DFT results

We ran harmonic transition-state theory on r2SCAN+rVV10//rev-vdW-DF2 on the dissociation of cyclo[C(CH₂CH₃)(SiCl)CHCHCHCH]* into cyclo[C(CH₂CH₃)(Si)CHCHCHCH]* and Cl* on the Si-terminated IrSi(011) surface (axes b < a < c) (remark: the same calculation in rev-vdW-DF2 missed its lab check on barriers; the saddle has no imaginary mode on a rigid slab) and found that its log10 of the forward rate constant in s⁻¹ (200 °C) is 9.0, its log10 of the forward rate constant in s⁻¹ (300 °C) is 9.7, its log10 of the forward rate constant in s⁻¹ (400 °C) is 10.1 and its log10 of the backward rate constant in s⁻¹ (300 °C, per site at unit coverages) is 10.4.

We ran harmonic transition-state theory on r2SCAN+rVV10//rev-vdW-DF2 on the conversion of adsorbed Ti(NH)I₃ to adsorbed Ti(HI)NI₂ on the N/Ti-terminated TiN(100) surface (remark: the same calculation in rev-vdW-DF2 missed its lab check on barriers) and found that its log10 of the forward rate constant in s⁻¹ (200 °C) is -14.0, its log10 of the forward rate constant in s⁻¹ (300 °C) is -9.2 and its log10 of the forward rate constant in s⁻¹ (400 °C) is -5.8.

When the reaction MoHBr3* → MoBr3* + H* on Mo(110) is calculated with harmonic transition-state theory on RPBE//rev-vdW-DF2 (remark: the path may rise further; only an estimate, as no saddle converged; a reactant or product has no intact minimum; further bonds break past the saddle), the log10 of the forward rate constant in s⁻¹ (200 °C) is 11.8, the log10 of the forward rate constant in s⁻¹ (300 °C) is 11.9 and the log10 of the forward rate constant in s⁻¹ (400 °C) is 11.9.

We ran harmonic transition-state theory on RPBE//rev-vdW-DF2 on NH₂ dissociation to NH + H on Ir(111) with 7.8 preadsorbed NH per nm² (slab cell with a surface area of 1.03 nm²) (remark: the barrier may be far too high, as the path may not begin at the reactant's lowest pose; the layer rearranges into a higher form than its reference, and a lower one may exist; the barrier may be too low, as DFT didn't follow the whole path) and found that its log10 of the forward rate constant in s⁻¹ (200 °C) is -5.2, its log10 of the forward rate constant in s⁻¹ (300 °C) is -2.1, its log10 of the forward rate constant in s⁻¹ (400 °C) is 0.1 and its log10 of the backward rate constant in s⁻¹ (300 °C, per site at unit coverages) is 4.4.